DFT results

Na2LiTlI4 (space group Cmmm), +1% biaxial strain in the (010) plane by DFT-r2SCAN -> lowest optical phonon at the zone centre (negative if imaginary) 33.26 cm⁻¹, mean electronic relative permittivity 3.850, long-wavelength refractive index (mean over directions) 1.962
BaSr5SSe3Te2 (space group Cm), -2.4% uniaxial strain along [100] by DFT-HSE06 -> lowest optical phonon at the zone centre (negative if imaginary) 49.33 cm⁻¹